We ran r²SCAN on a neutral Zn vacancy defect in Zn2RuY (space group I4/mmm, No. 139) (32-site supercell) and found that its mean density of states in a window of roughly ±0.4 eV centred on EF is 0.373 states/eV per atom. We ran r2SCAN+SOC on Ga4Pd3IrY2 (space group P-4m2, No. 115) and found that its mean density of states in a window of roughly ±0.4 eV centred on EF is 0.517 states/eV per atom. We ran GGA-PBEsol on a neutral Y vacancy (next to 3 Ge) in Y8AuGe5 (space group I-4) (28-atom cell) and found that its mean density of states in a window of roughly ±0.4 eV centred on EF is 0.598 states/eV per atom. We ran MS-PBEl on a neutral Ga-on-In antisite (site 1 of 2) in GaIn4Te3Se2 (space group C2/m, No. 12) (30-site supercell) and found that its mean density of states in a window of roughly ±0.4 eV centred on EF is 0.423 states/eV per atom. When Al3AgTa2 (space group P63/mmc, No. 194) is calculated with SOGGA, the mean density of states in a window of roughly ±0.4 eV centred on EF is 0.314 states/eV per atom. We ran rev-vdW-DF2 on a neutral Ir vacancy defect in IrV6Ge (space group Pm-3, No. 200) (32-site supercell) and found that its mean density of states in a window of roughly ±0.4 eV centred on EF is 1.118 states/eV per atom. When a neutral N interstitial in Ir3RhIn4 (space group I4/mmm) (32-atom cell) is calculated with r2SCAN+SOC, the mean density of states in a window of roughly ±0.4 eV centred on EF is 0.476 states/eV per atom. We ran r²SCAN on a neutral Se vacancy defect in Ag5Se (space group P-62m, No. 189) (36-site supercell) and found that its mean density of states in a window of roughly ±0.4 eV centred on EF is 0.196 states/eV per atom. When a neutral Al vacancy defect in AlBa2 (space group I4/mmm, No. 139) (27-site supercell) is calculated with r²SCAN, the mean density of states in a window of roughly ±0.4 eV centred on EF is 0.916 states/eV per atom. When a Rh substitutional on Al in H-phase AlTi2N (dopant: Rh, 25%) is calculated with optB88-vdW, the mean density of states in a window of roughly ±0.4 eV centred on EF is 0.533 states/eV per atom. When Hf substituting for Ti in Ta3TiC4 (space group I4/mmm) (1 in 4) is calculated with r²SCAN, the mean density of states in a window of roughly ±0.4 eV centred on EF is 0.295 states/eV per atom. When an In substitutional on Al in AlHf3N (space group Cmcm, No. 63) (1 out of 6) is calculated with N12 (remark: doubtful: the cell isn't fully relaxed), the mean density of states in a window of roughly ±0.4 eV centred on EF is 0.489 states/eV per atom. When a neutral Al-on-Hf antisite in AlHf2N MAX phase (32-site supercell) is calculated with AM05, the mean density of states in a window of roughly ±0.4 eV centred on EF is 0.337 states/eV per atom. When V4W2O11N (space group Cm, No. 8) is calculated with GGA-PBEsol, the mean density of states in a window of roughly ±0.4 eV centred on EF is 0.517 states/eV per atom, the spin polarisation near the Fermi level is 57.22 % and the highest spin magnetic moment among all atomic sites is 1.260 μ_B. We ran GGA-PBEsol on a Eu substitutional on Sr in Al6Zn2Sr (space group P4/mmm, No. 123) (1 out of 4) and found that its mean density of states in a window of roughly ±0.4 eV centred on EF is 0.556 states/eV per atom, its spin polarisation near the Fermi level is 24.63 %, its net spin magnetisation per cell is 6.992 μ_B and its highest spin magnetic moment among all atomic sites is 6.745 μ_B. We ran r2SCAN+rVV10+SOC on a neutral Au-on-Sn antisite (site 3 of 3) in Sn6CuAu3Ni2 (space group P-3m1, No. 164) (36-site supercell) and found that its mean density of states in a window of roughly ±0.4 eV centred on EF is 0.384 states/eV per atom.